First-principles data

With hybrid DFT (HSE06), we obtain for substitutional Cd on the Hg site in Hg$_{2}$BeTe$_{3}$ (Cm) (1 out of 12) a calculated largest spacing between adjacent energy levels near the Fermi level of 1.224 eV and a calculated gap between the highest occupied and lowest unoccupied levels of 1.224 eV.
With hybrid DFT (HSE06), we obtain for substitutional Ag on the Mg site (site 3 of 3) in ZnMg$_{6}$O$_{7}$ (I4/mmm) (Ag doping level: 16.7%) a calculated largest spacing between adjacent energy levels near the Fermi level of 0.347 eV and a calculated gap between the highest occupied and lowest unoccupied levels of 0.000 eV.